Calculated properties

When a freestanding (11-20)-oriented α-Al2O3 (corundum structure, R-3c) film 6 cation layers thick (top and bottom surfaces each with 1 NH3 added per 36 Å², Miller indices of the 4.8 × 4.8 × 13.0 Å cell) is calculated with PBEsol on r²SCAN+rVV10 geometries (remark: not checked against measurements), the surface energy per unit area (mean of both faces, relative to the crystal and free NH3 at 0 K) is 1.26 J m⁻², the formation energy from bulk corundum (α, R-3c) and free NH3 molecules at 0 K is 233.8 meV per cation and the adsorption energy per NH3 relative to the bare film (negative if favorable) is -1.977 eV.
When a free-standing (112) film of 8 cation layers cut from tetragonal (P42/nmc) ZrO2 (indexed on a 3.6 × 3.6 × 5.2 Å cell, at +3% biaxial strain, bare) is calculated with r²SCAN+rVV10 (remark: not checked against measurements; it may have no barrier to the lower form; only metastable), the surface energy per unit area (mean of both faces, relative to the equally strained crystal) is 1.83 J m⁻², the E_rel (ref. bulk m-phase, P21/c, at zero strain) is 667.6 meV per cation, the ΔE above the lowest-energy configuration found for the same film is 39 meV per cation and the magnitude of the vacuum potential step across the slab is 0.01 eV.
When a free-standing (010) film of 4 cation layers cut from polar orthorhombic (Pca21) Hf0.5Zr0.5O2 (polar axis c, Hf and Zr in alternate planes, in-plane lattice relaxed, with areas as cut, bare) is calculated with PBEsol on r²SCAN+rVV10 geometries (remark: not checked against measurements), the surface energy per unit area (mean of both faces) is 1.76 J m⁻², the total energy relative to the bulk m-phase (P21/c) is 785.2 meV per cation, the bulk energy of the parent phase with respect to monoclinic P21/c bulk is 55.2 meV per cation and the magnitude of the vacuum potential step across the slab is 0.00 eV.
We ran r²SCAN on r²SCAN+rVV10 geometries on a free-standing rutile (P42/mnm) TiO2(100) slab with 6 cation layers (relaxed in-plane lattice parameters, as-cut surface areas, clean surfaces) (remark: not checked against measurements) and found that its surface energy per unit area (mean of both faces) is 0.89 J m⁻² and its magnitude of the vacuum potential step across the slab is 0.01 eV.
When a free-standing (101) slab of tetragonal (P42/nmc) HfO2 with 2 cation layers (top and bottom surfaces each with 4 H2O added per 45 Å², Miller indices of the 3.6 × 3.6 × 5.2 Å cell) is calculated with r²SCAN on r²SCAN+rVV10 geometries (remark: the same calculation in r2SCAN+rVV10 missed its lab check; it may have no barrier to the lower form; only metastable), the surface energy per unit area (mean of both faces, relative to the crystal and free H2O at 0 K) is -0.35 J m⁻² and the adsorption energy per H2O relative to the bare film (negative if favorable) is -1.116 eV.
We ran r²SCAN+rVV10 on a free-standing (0001) film of 8 cation layers cut from layered hexagonal (P63/mmc) GaN (indexed on a 3.3 × 3.3 × 4.7 Å cell, bare) (remark: not checked against measurements) and found that its surface energy per unit area (mean of both faces) is 0.64 J m⁻², its E − E_bulk(wurtzite, P63mc) is 586.3 meV per cation, its energy of the crystal that it was cut from relative to the bulk wurtzite (P63mc) phase is 491.3 meV per cation and its magnitude of the vacuum potential step across the slab is 0.00 eV.
When a (100) slab in vacuum with 4 cation layers cleaved from bulk α-PbO2-type SnO2 (space group Pbcn) (Miller indices referred to a 4.7 × 5.7 × 5.2 Å cell, clean surface) is calculated with r²SCAN on r²SCAN+rVV10 geometries (remark: not checked against measurements), the surface energy per unit area (mean of both faces) is 1.92 J m⁻², the energy with the rutile-structured bulk (P42/mnm) taken as zero is 947.2 meV per cation, the total energy of the uncleaved crystal relative to that of bulk rutile (space group P42/mnm) is 50.4 meV per cation and the magnitude of the vacuum potential step across the slab is 0.00 eV.
When a free-standing rock-salt (Fm-3m) AlN(110) slab with 9 cation layers (clean slab) is calculated with HSE06 on r²SCAN+rVV10 geometries (remark: not checked against measurements), the surface energy per unit area (mean of both faces) is 3.52 J m⁻², the E − E_bulk(wurtzite, P63mc) is 874.7 meV per cation, the energy of the crystal that it was cut from relative to the bulk wurtzite (P63mc) phase is 313.3 meV per cation and the magnitude of the vacuum potential step across the slab is 0.02 eV.